DFT results

Formula & Symmetry & Functional & Calculated band gap [eV] \\
\hline
Eu$_{2}$SrI$_{6}$ & P$\bar{3}$1m, trigonal & DFT-HSE06 & 3.35 \\
Zn3B7O13F & R3c & DFT-r2SCAN & 5.04 \\
C$_{12}$H$_{9}$Br$_{3}$N$_{2}$Zn & P$\bar{1}$, triclinic & DFT-HSE06 & 2.75 \\
AgPtS$_{2}$O$_{8}$ & C2/m, monoclinic & DFT-HSE06 & 2.45 \\
AmLiO$_{2}$ & Pnma, orthorhombic & DFT-r2SCAN & 0.00 \\
EuPd$_{2}$S$_{4}$O$_{16}$ & C2/m, monoclinic & DFT-HSE06 & 0.32 \\
Rb$_{4}$H$_{2}$S & I4$_{1}$/amd, tetragonal & DFT-HSE06 & 3.98 \\
CdHg$_{2}$MgSe$_{4}$ & I$\bar{4}$2m, tetragonal & GW (G0W0 from r²SCAN) & 1.31 \\